First-principles data

| formula | space group | case | experimental value | theory | remark | result |
|---|---|---|---|---|---|---|
| Cr$_6$CsGe$_5$Te$_{18}$ | P$\bar{3}$m1, #164 | - | - | r2SCAN+rVV10 | - | V/N 33.4 Å3/atom |
| Cr$_2$La$_3$N$_6$ | I4/mmm, #139 | compare: mixture | - | LDA | - | LDA-calculated energy gap 0.00 eV |
| Ga$_2$HgO$_4$ | C2/m, #12 | - | - | HSE06 | - | theoretical bandgap energy 3.37 eV |
| AsGa$_4$PS$_3$ | Pca2$_1$, #29 | - | - | r2SCAN+rVV10 | - | V/N 21.8 Å3/atom |
| OsGa2 | I4/mmm | - | - | r2SCAN | - | formation energy from the elements -0.17 eV atom⁻¹ |
| Cd7Zn2OHSe2S6Cl | #11 | - | - | HSE06+D3 | - | theoretical E$_g$^dir 2.24 eV; theoretical SOC-corrected band gap 2.18 eV; calculated density 4.89 g/cc; signed distance to the hull of all other phases (positive above) 34 meV per atom |
| SrLa12Sn2TcO24 | P1 | - | - | HSE06 | - | theoretical bandgap energy 2.95 eV |
| CaCrO4 | I41/amd | - | bulk modulus 103.7 GPa | r2SCAN+U | - | bulk modulus B$_0$ 80 GPa |
| O$_7$TaTiV | P2$_1$3, #198 | (100) surface, on: anion | - | r2SCAN | - | adsorption energy of atomic hydrogen on a surface anion -0.93 eV |
| normal spinel Mg$_2$O$_4$Sn | - | gap: HSE06, wavelength: 589, thickness: 500 | - | r2SCAN with independent particles and HSE06's gap | - | difference in optical absorption threshold between polarizations 0.00 eV; absorption coefficient at 589 nm 0.00 per μm; theoretical maximum solar cell efficiency for a film 500 nm thick 0.2 %; ε$_∞$ (IPA) 3.31; Abbe number V$_d$ 28.4 |
| Co$_8$CuGa$_6$LiNi$_8$O$_{32}$ | P$\bar{4}$m2, #115 | - | - | r2SCAN | - | theoretical bandgap energy 0.00 eV |
| HoAgO2 | R-3m | - | - | r2SCAN | 4f moments left out | magnetic moment per atom 0.00 μB per atom |
| CuIn2Al2F15 | P-1 | - | - | r2SCAN+rVV10 | - | V/N 11.7 Å3/atom |
| BiNaO$_6$Ti$_2$ | I4mm, #107 | - | - | r2SCAN | - | magnetic moment per atom 0.00 μB per atom |
| Y2TeSe | R-3m | - | - | r2SCAN+rVV10 | - | magnetic moment per atom 0.00 μB per atom |
| ordered Cs$_{0.5}$Rb$_{0.5}$Hf$_2$Zr$_2$N$_5$ | P2/m, #10 | - | - | r2SCAN+rVV10 | - | calculated density 8.76 g/cc; signed distance to the hull of all other phases (positive above) 22 meV per atom; cohesive energy 6.77 eV atom⁻¹; N(E$_F$) 0.16 per eV per atom |